{"compound": "tetragonal Al4 Ba2 Ga3 Mg1", "space_group": "P-4m2", "method": "DFT (r2SCAN)", "ε_1 at 633 nm": 3.5, "imaginary part of the dielectric function at 633 nm": 31}
{"compound": "orthorhombic Sn1 Ta1 Ti2", "space_group": "Cmcm", "method": "DFT (r2SCAN)", "ε_1 at 633 nm": 2.6, "imaginary part of the dielectric function at 633 nm": 20}
{"compound": "Heusler ScCu2In", "space_group": "Fm-3m", "method": "DFT (r2SCAN)", "ε_1 at 633 nm": -3.9, "imaginary part of the dielectric function at 633 nm": 16}
{"compound": "VSe2", "space_group": "C2/m", "method": "r²SCAN+rVV10", "ε_1 at 633 nm": 4.2, "imaginary part of the dielectric function at 633 nm": 12}